Calculations on a neutral missing N atom (site 1 of 2) in triclinic In4N2PSb (P1) (32-atom cell, from the pure elements) with DFT (PBE) (remark: doubtful: it includes the strain energy of another functional's geometry) yield an energy of formation of -1.41 eV.

Calculations on a sheet of WSSe (R3m) (2 layers) with PBE+D3(BJ) yield a cleavage energy of 0.64 J m⁻².

Calculations on trigonal MoHfC (P3m1) with MACE-MPA-0 (machine-learned potential) yield a bulk elastic modulus of 213 GPa.

Calculations on N-site B (next to 4 Hf and 2 Ti) in tetragonal Ti2HfN3 (I4/mmm) (1 in 15) with SevenNet-0 (machine-learned potential) yield a substitutional energy of 2.88 eV.